We ran TASK on RbKAu2C4 (P-4m2) (remark: doubtful) and found that its hole mass (harmonic mean over directions) is 0.690 m_e.
We ran r²SCAN+D4 on Cs4Si2AsP3 (Cm) and found that its hole mass (harmonic mean over directions) is 0.809 m_e.
We ran DFT (LDA) on trigonal Cs2KNb2O8Y (#156) (remark: doubtful) and found that its hole mass (harmonic mean over directions) is 3.264 m_e.
We ran DFT (LDA) on KIrS2 (R3m) and found that its hole mass (harmonic mean over directions) is 0.956 m_e.
We ran r²SCAN-L on orthorhombic ordered In0.6Ga0.4P0.8As0.2 (#44) and found that its hole mass (harmonic mean over directions) is 0.163 m_e.
We ran SG4 on triclinic Rb2Se3Si (#2) and found that its hole mass (harmonic mean over directions) is 1.692 m_e.
When tetragonal Ba2O6SnZr (#123) is calculated with MS0, the hole mass (harmonic mean over directions) is 1.517 m_e.
When rhombohedral ordered Mg0.2Cd0.4Zn0.4Te (#160) is calculated with DFT-PBEsol, the hole mass (harmonic mean over directions) is 0.223 m_e.
When tetragonal AgAlS4Si (#82) is calculated with SG4, the hole mass (harmonic mean over directions) is 0.991 m_e.
When rhombohedral B2BaErO6 (#148) is calculated with DFT (r2SCAN) (remark: doubtful: the gap is so narrow that the bands may be inverted), the hole mass (harmonic mean over directions) is 1.621 m_e.
When trigonal ordered Rb0.5K0.5Se0.5S0.5 (#156) is calculated with DFT (r2SCAN) (remark: doubtful: two programs disagree under PBEsol), the hole mass (harmonic mean over directions) is 2.052 m_e.
We ran DFT-PBEsol on tetragonal LiNa2NbS4 (#111) (remark: doubtful) and found that its hole mass (harmonic mean over directions) is 3.495 m_e.